Calculations on Li2Ir3B2 (Pbam) with PBE yield a shear modulus of 96 GPa and a Young's modulus of 247 GPa.

With r2SCAN, we obtain for TiVB4 (I-4m2) a shear modulus of 259.9 GPa and a Young's modulus of 597 GPa.

Calculations on trigonal Os4ZrYb (P-3m1) with r2SCAN yield a shear modulus of 64 GPa and a Young's modulus of 178 GPa.

Calculations on hexagonal InSc2 (P6_3/mmc) with r2SCAN yield a shear modulus of 42 GPa and a Young's modulus of 106 GPa.

Calculations on rhombohedral sodium yttrium carbonate (R-3) with r2SCAN yield a shear modulus of 27 GPa and a Young's modulus of 70 GPa.

With PBE, we obtain for tetragonal AgMgGe (P4/nmm) a shear modulus of 19 GPa and a Young's modulus of 52 GPa.

Calculations on rhombohedral GaBe3Fe2 (R-3m) with r2SCAN yield a shear modulus of 137 GPa and a Young's modulus of 315 GPa.

With r2SCAN, we obtain for cubic Ru3HfB (Pm-3m) a shear modulus of 156.9 GPa and a Young's modulus of 392 GPa.

Calculations on trigonal SnPbAs2 (P3m1) with r2SCAN yield a shear modulus of 17 GPa and a Young's modulus of 43 GPa.

Calculations on RbIO4 (I41/a) with r2SCAN yield a shear modulus of 11 GPa and a Young's modulus of 28 GPa.

With r2SCAN, we obtain for tetragonal Ru2LaP2 (I4/mmm) (treated as non-magnetic) a shear modulus of 69 GPa and a Young's modulus of 174 GPa.

With r2SCAN, we obtain for Li3RuZn2 (P4/mmm) a shear modulus of 19 GPa and a Young's modulus of 45 GPa.